Computed values

Q: What does DD-PBE0 on HSE06 geometries give for the complex formed by substitutional Zn on the Sn site and substitutional Zn on the Sn site (ZnSn–ZnSn) in rutile stannic oxide (charge -3, spin 1/2, about Cs symmetry, nucleus: Sn with 6 O at 2.00 to 2.10 Å, 2.1 Å from the atom with the most spin) (remark: the isotropic part lacks core polarization)?
A: The Fermi contact term of the ¹¹⁹Sn hyperfine interaction is 224 MHz and the ¹¹⁹Sn dipolar hyperfine coupling T (A∥ = a$_{iso}$ + 2T) is 8.71 MHz.

Task: estimate the r2SCAN+rVV10 on rescaled rev-vdW-DF2 geometries result for inward nitrogen diffusion at ScSi(010) (Sc-terminated) (axes c < a < b, 1.7 N atoms/nm², from its most stable site up to 2.15 Å deep to that 2.15 to 4.3 Å deep) (remark: not checked against measurements; not the effective barrier, as the route passes a lower minimum that would trap the atom).
Answer: transition-state energy relative to the initial state, excluding zero-point energy 0.49 eV

Q: What does HISS give for substitutional Pt on the Al site (PtAl) in aluminum nitride (net spin 3 μB at charge 0 and 2 μB at charge -1) (remark: this method missed its lab check)?
A: The acceptor ionization energy (0/1−) is 3.22 eV and the (0/1−) thermodynamic transition level below the conduction band edge is 3.39 eV.

Task: estimate the r2SCAN with HSE06 band edges result for interstitial Mn in alpha-Ga2O3 (R-3c) (with the pure elements as reservoirs) (remark: a lower state may be missing; an unsure finite-size correction; not checked against measurements).
Answer: defect formation energy E^f for a mid-gap Fermi level -0.23 eV and lowest-formation-energy charge state at midgap 3 e

Q: What does r2SCAN give for a Ga atom (with a share of the trapped electrons; neighbours O at 1.85, 1.87 and 2.02 Å; nearest metal Ga at 2.55 Å; 1.7 Å from the defect) at an O vacancy (charge 0; the missing O was bonded to 2 Ga and 1 Zn; nearest metals Ga at 1.5 Å, Ga at 1.7 Å, Ga at 3.5 Å, Ga at 3.6 Å and Zn at 3.6 Å) in amorphous Ga-Zn-O with Ga:Zn = 1:1 (remark: not checked against measurements; a learned potential made the glass; includes a lasting rearrangement of the glass; with the core hole its sign may differ)?
A: The Ga 1s binding energy shift in the initial-state approximation, relative to the Ga mean in the pristine film is 0.56 eV and the initial-state Ga 1s core-level binding energy shift relative to the same atom in the defect-free structure is 0.18 eV.

Task: estimate the PBEsol on r2SCAN+rVV10 geometries result for perovskite BaTiO3 with 1 Y for Ba and 1 Al for Ti in 8 formula units (one quasi-random cell, stress-free, space group Cm, pseudocubic axes a ≤ b ≤ c) (remark: not checked against measurements).
Answer: average Born effective charge of Ti along the a axis 6.53 e, average Born effective charge of Ti along the b axis 6.53 e, mean titanium Born dynamical charge along c 5.84 e, average Born effective charge of Al along the a axis 3.94 e, average Born effective charge of Al along the b axis 3.94 e and mean aluminum Born dynamical charge along c 4.01 e

Task: estimate the r2SCAN result for an O atom (bonded to 3 In and 1 Ga; 2.74 Å from the defect) at an O vacancy holding one H (charge +1; as H on metal; the missing O was bonded to 3 In and 1 Ga; nearest metals In at 2.1 Å, In at 2.3 Å, In at 2.3 Å, Ga at 2.4 Å and Ga at 3.7 Å) in a-InGaZnO (In:Ga:Zn = 3:2:1) (remark: not checked against measurements; a learned potential made the glass; without the cell's charged background, about 0.2 eV higher per unit of positive charge; with the core hole its sign may differ).
Answer: O 1s binding energy shift in the initial-state approximation, relative to the O mean in the pristine film 0.14 eV and initial-state O 1s core-level binding energy shift relative to the same atom in the defect-free structure 0.08 eV

Q: What does r2SCAN give for a regular O atom near the interface of amorphous SiO2 on rutile SnO2(101) (5.8 Å into the amorphous SiO2 from interface 1, total charge +1, reaction: O-H → H on another O, sought towards the channel's middle) (remark: one path at one site in one model; only H's modes are counted; not checked against measurements)?
A: The ΔE$_{ZPE}$‡ (forward, H) is -0.137 eV, the zero-point energy of the transition state minus that of the reactant state, with deuterium is -0.097 eV, the zero-point energy correction to the reverse barrier for hydrogen is -0.132 eV, the ΔZPE of the reverse barrier with deuterium is -0.093 eV, the ΔZPE of reaction for H is -0.005 eV and the ZPE correction to the reaction energy (D) is -0.004 eV.